Q: What does r2SCAN+rVV10 give for aluminum(001) bonded to vanadium nitride (001) (rock salt type) (remark: this method failed its lab check)?
A: The reversible work per unit area to separate the interface into two free surfaces is 1.38 J m-2, the work of adhesion (lesser of the work of separation and twice the metal surface energy) is 1.38 J m-2 and the contact angle (CA) is 81 deg.

Task: estimate the r2SCAN+rVV10 result for a film of Pnma nickel germanide (101) on I4/mmm VNi3(101).
Answer: work per unit area to separate the interface into two free surfaces 5.00 J m-2, closest atomic contact across the interface 2.21 Å and ΔΦ (NiGe relative to VNi3) -0.05 eV